r2SCAN+rVV10 run on bare Ru(0001), reaction Hf(MeCp)2Me(OMe) → C14H19HfO* + H* (by C-H scission; Hf(MeCp)2Me(OMe) = methoxo(methyl)bis(methylcyclopentadienyl)hafnium) at a full inhibitor layer of trimethoxy(propyl)silane (bound by Si(nPr)(OMe)3 → SiC6H15O3* + ½ H2; 1.9 per nm²), less one molecule per cell,, 1.57 nm² cell (remark: not checked against measurements; other bonds change too) finished: reaction energy from the separated reactants to the adsorbed products = -2.02 eV
optB88-vdW//rev-vdW-DF2 run on decomposition of adsorbed CHC(C)CH to adsorbed CHCC and adsorbed CH on the Mo(111) surface (remark: not checked against measurements) finished: reaction energy at infinite separation of the adsorbed species = -0.20 eV
rev-vdW-DF2//r2SCAN+rVV10 run on amorphous SiO2 with 4.1 OH per nm², reaction [C2H3O2]* + MoOF4 → F* + [C2H3O2]MoOF3 at a full inhibitor layer of acetic acid (bound by AcOH + OH* → C2H3O2* + H2O; 3.4 per nm²), less one molecule per cell,, 1.45 nm² cell (remark: not checked against measurements; one patch of a glass that a learned potential made; the slab has a lower form) finished: reaction energy from the separated reactants to the adsorbed products = -0.87 eV, reaction energy to the fully separated products, referenced to the separated reactants = -0.20 eV